Simulation summary

lanthanum zinc silicide La₄Zn₃Si₅ [P-6m2, hexagonal], Ag_Zn center (site 1 of 2), 1 of 9 replaced; PBEsol (remark: doubtful); substitution energy 0.39 eV
Sr₂CuO₂Cl [R-3m, rhombohedral], N_O center, 1 of 8 replaced; SevenNet-l3i5+D3(BJ) (machine-learned potential); substitution energy 4.33 eV
intermetallic Ti₅In₂ [C2/m, monoclinic], Cd_In center, 1 of 8 replaced; MACE-MPA-0 (machine-learned potential); substitution energy 0.59 eV
B20 NiSi [P213], Ru substituting for Si, 1 in 16; PBEsol; substitution energy -0.94 eV
tantalum nickel telluride TaNi₂Te₃, Co_Ni center (9-fold site) in a sheet, 1 of 12 replaced; SevenNet-l3i5 (machine-learned potential); substitution energy 0.25 eV
W2MoReS8 [Imm2], Ta substituting for W, 1 in 4; r²SCAN (remark: doubtful: it includes the strain energy of another functional's geometry); substitution energy -1.21 eV
cesium telluride Cs₂Te₃ [Immm, orthorhombic], Se_Te center (4-fold site), 1 of 21 replaced; r2SCAN+rVV10; substitution energy 0.30 eV
Ga5AlP4Sb2 [Pmm2], Te substituting for Sb, 1 in 8; r²SCAN; substitution energy 0.49 eV
tantalum titanium carbide TaTi₂C₃ [P-3m1, trigonal], P_C center (next to 3 Ta and 3 Ti), 1 of 12 replaced; optPBE-vdW (remark: doubtful: it includes the strain energy of another functional's geometry); substitution energy 1.66 eV
copper sesquioxide [Fdd2, orthorhombic], Cd_Cu center, 1 of 12 replaced; MACE-MPA-0 (machine-learned potential); substitution energy -0.18 eV
zinc bismuth vanadium oxide Zn₂BiVO₆ [P-1, triclinic], As_O center (site 1 of 6), 1 of 24 replaced; PBEsol; substitution energy 5.99 eV
strontium palladium indium arsenide Sr₂Pd₄InAs₃ [C222, orthorhombic], Cd_Pd center (site 1 of 3), 1 of 12 replaced; r²SCAN; substitution energy 0.53 eV
PtPd4Ni4 [I4/mmm], Au substituting for Ni, 1 in 12; SevenNet-0 (machine-learned potential); substitution energy 0.24 eV
Nb₂WCN₂ [P-6m2, hexagonal], F_N center, 1 of 8 replaced; PBEsol; substitution energy 2.00 eV
hafnium vanadium indium carbide HfV₃In₂C₂ [P3m1, trigonal], Mo_V center (site 3 of 3), 1 of 12 replaced; mBEEF (remark: doubtful: it includes the strain energy of another functional's geometry); substitution energy 0.61 eV
Heusler NbCo2Al [Fm-3m], Sb substituting for Nb, 1 in 8; PBEsol; substitution energy 1.29 eV
yttrium manganese gold carbide Y₂MnAuC [P4/mmm, tetragonal], B_C center, 1 of 6 replaced; r²SCAN; substitution energy 1.35 eV
intermetallic RuIr₂Co [I-4m2, tetragonal], Ag_Ir center (site 1 of 2), 1 of 16 replaced; mBEEF (remark: doubtful: it includes the strain energy of another functional's geometry); substitution energy 0.30 eV
AlB₂P₂As [C2, monoclinic], Sb_P center (next to 2 Al and 2 B), 1 of 12 replaced; LDA (remark: doubtful: it includes the strain energy of another functional's geometry); substitution energy 1.48 eV
Ag₂HgSnS₂Te₂ [C2, monoclinic], Tl_Hg center, 1 of 4 replaced; HSE06; substitution energy 0.49 eV
B2 PdAl, Ge_Al center, 1 of 16 replaced; r2SCAN+rVV10 (remark: doubtful: it includes the strain energy of another functional's geometry); substitution energy 1.65 eV
gamma-Sr₂GeSe₄, Bi_Se center (3-fold site), 1 of 16 replaced; r²SCAN; substitution energy 2.49 eV
Ca2SnO4 [Pbam], Mn substituting for Sn, 1 in 8; AM05 (remark: doubtful: it includes the strain energy of another functional's geometry); substitution energy 0.22 eV
YMo₂Si₂C [P4/mmm, tetragonal], Ga_Si center, 1 of 16 replaced; HSE06; substitution energy 0.31 eV